Computed values

Compound & Symmetry & Theory & Magnetization M [μB/atom] \\
\hline
cubic Li₂LaRh & No. 225 & r2SCANh & 0.00 \\
monoclinic heptascandium decachloride & No. 12 & r2SCAN meta-GGA & 0.00 \\
orthorhombic Ba₂Pd₂Ge & No. 43 & r2SCAN meta-GGA & 0.00 \\
hexagonal Y₂Os₃Ir & No. 194 & DFT (PBE) & 0.00 \\
NaFeCrO5 & P21 & r2SCAN+U & 0.00 \\
orthorhombic Y₃Cu₅Be₂Si₅ & No. 44 & DFT (PBE) & 0.00 \\
orthorhombic TaCoB₄ & No. 65 & DFT (PBE) & 0.00 \\
tetragonal Ni₃Al₆Si & No. 139 & r2SCAN meta-GGA & 0.00 \\
orthorhombic CdGeAsP & No. 24 & r2SCAN meta-GGA & 0.00 \\
rhombohedral Y₂PtTe₂ & No. 166 & DFT (PBE) & 0.00 \\
tetragonal KSnF₅ & No. 123 & r2SCAN+rVV10 & 0.00 \\
Cs2NaAlBi2 & Ibam & DFT (PBE) & 0.00 \\
orthorhombic titanium nitride bromide & No. 29 & r2SCAN+rVV10 & 0.00 \\
orthorhombic PdPtAu & No. 51 & r2SCAN meta-GGA & 0.13 \\
monoclinic Lu₂O₂(SeO₄) & No. 15 & HSE06 hybrid DFT & 0.00 \\
monoclinic FeSbTe & No. 14 & r2SCAN meta-GGA & 0.00 \\
BaNbS3 & P63/mmc & r2SCAN+rVV10 & 0.00 \\
tetragonal ZnNi₂O₄ & No. 141 & r2SCAN meta-GGA & 0.29 \\
Ta3N5 & Cmcm & r2SCANh & 0.00 \\
trigonal gadolinium titanium tantalate & No. 149 & r2SCAN meta-GGA & 0.78 \\
rhombohedral metaboric acid & No. 146 & r2SCAN meta-GGA & 0.00 \\
Cs2AgBr4 & I4/mmm & r2SCAN+rVV10 & 0.00 \\
tetragonal Cs₅I₄Cl & No. 123 & r2SCAN+rVV10 & 0.00 \\
orthorhombic CsYZnSe₃ & No. 63 & r2SCAN+rVV10 & 0.00 \\